Computed values

- amorphous In-Zn mixed oxide with a molar In-to-Zn ratio of 1:5, O atom (of those within 4 Å) whose 1s level changes most at an O vacancy (charge +2): LAK ΔSCF on r2SCAN geometries (remark: not checked against measurements; a learned potential made the glass; some sites include a lasting rearrangement of the glass) 1σ spread of the O 1s core-level binding-energy shift over 8 sites 0.53 eV
- amorphous In-Ga mixed oxide with a molar In-to-Ga ratio of 1:5, hydroxyl's O at interstitial H (charge -1; with two electrons trapped on metals): LAK ΔSCF on r2SCAN geometries (remark: a learned potential made the glass; some sites include a lasting rearrangement of the glass; most sites are probably less stable than at charge +1) 1σ spread of the O 1s core-level binding-energy shift over 8 sites 0.41 eV
- amorphous Ga-Zn mixed oxide with a molar Ga-to-Zn ratio of 5:1, O atom (of those within 4 Å) whose 1s level changes most at an O vacancy (charge +2): HSE06 ΔSCF on r2SCAN geometries (remark: not checked against measurements; a learned potential made the glass; some sites include a lasting rearrangement of the glass) 1σ spread of the O 1s core-level binding-energy shift over 7 sites 0.60 eV
- amorphous multicomponent oxide with In, Ga and Zn cations in a mole ratio of 2:1:3, hydroxyl's O at interstitial H (charge -1; with two electrons trapped on metals): HSE06 ΔSCF on r2SCAN geometries (remark: a learned potential made the glass; most sites may ionize in a larger cell; most sites include a lasting rearrangement of the glass; most sites are probably less stable than at charge +1) 1σ spread of the O 1s core-level binding-energy shift over 8 sites 0.47 eV
- amorphous multicomponent oxide with In, Ga and Zn cations in a mole ratio of 3:1:2, hydroxyl's O at an O vacancy holding two H (charge +2): r2SCAN ΔSCF (remark: a learned potential made the glass; some sites include a lasting rearrangement of the glass) 1σ spread of the O 1s core-level binding-energy shift over 5 sites 0.38 eV
- amorphous multicomponent oxide with In, Ga and Zn cations in a mole ratio of 5:1:6, hydroxyl's O at interstitial H (charge +1): LAK ΔSCF on r2SCAN geometries (remark: a learned potential made the glass; some sites include a lasting rearrangement of the glass) 1σ spread of the O 1s core-level binding-energy shift over 16 sites 0.36 eV